Calculated properties

r2SCAN run on mercury cadmium chromium oxide Hg11Cd12CrO24 in Cm, #8 finished: E_f = -0.9 eV atom⁻¹
r2SCAN run on La2OSb in P4/nmm, #129 finished: E_f = -2.3 eV atom⁻¹